Simulation summary

TASK gives an O vacancy plus 2 extra H atoms near the interface between (001)-oriented bixbyite In2O3 and an amorphous Al2O3 overlayer (0.1 Å from interface 1 on the amorphous Al2O3 side) (remark: one site in one model; shallow levels aren't counted; the passivant doesn't stay bonded at the defect; the defect moves or rebonds away from this site; includes a wider rearrangement of the stack; its depth differs with its charge) a stable charge with the Fermi level at the VBM of bixbyite In2O3 of 4 e and a stable charge with the Fermi level at the CBM of bixbyite In2O3 of 2 e.